{"compound": "Mo3C2H", "space_group": "Immm", "method": "r2SCAN", "magnetic moment [μB per atom]": 0.00}
{"compound": "Mg₁₀Cr₃S₁₃ (magnesium chromium sulfide)", "space_group": "#146", "method": "r2SCAN", "magnetic moment [μB per atom]": 0.00}
{"compound": "Na₃NdCl₆ (sodium neodymium chloride)", "space_group": "#146", "method": "r2SCAN+rVV10", "remark": "4f moments left out", "magnetic moment [μB per atom]": 0.00}
{"compound": "rhombohedral perovskite lanthanum aluminate", "method": "HSE06", "magnetic moment [μB per atom]": 0.00}
{"compound": "ZrMo₄Ge₃ (zirconium molybdenum germanide)", "space_group": "#140", "method": "r2SCAN", "magnetic moment [μB per atom]": 0.00}
{"compound": "Ni₃CoO₄ (nickel cobalt oxide)", "space_group": "#221", "method": "r2SCAN+U", "magnetic moment [μB per atom]": 0.00}
{"compound": "ThZr3O8", "space_group": "P-42m", "method": "r2SCAN", "magnetic moment [μB per atom]": 0.00}
{"compound": "wurtzite cadmium oxide", "space_group": "#186", "method": "r2SCAN", "magnetic moment [μB per atom]": 0.00}